## zinc-blende CdTe (space group F-43m), interstitial Ti
HSE06 results
remark: a lower state may be missing; this method missed its lab check on levels
PL FWHM (300 K, hole capture, initial charge +1): 0.25 eV

## CuAu-ordered Ga0.5Al0.5As, Mn_{i} defect, alloy with ordered site occupancies
HSE06 results
remark: a lower state may be missing; this method missed its lab check on levels
PL FWHM (300 K, hole capture, initial charge +1): 0.45 eV

## rhombohedral perovskite LaAlO3, Ta_{i} defect
DD-RSH-CAM results
remark: a lower state may be missing; the guest may have taken a host atom's site; an unsure finite-size correction; this method missed its lab check on levels
PL FWHM (300 K, hole capture, initial charge +4): 0.64 eV

## monoclinic As2Se3 (space group P21/c), Cr on As's site, on the 4e site with 3 Se neighbours at a mean 2.42 Å
DD-RSH-CAM results
remark: this method missed its lab check on levels
emission FWHM at 300 K for electron capture in charge state 0: 0.32 eV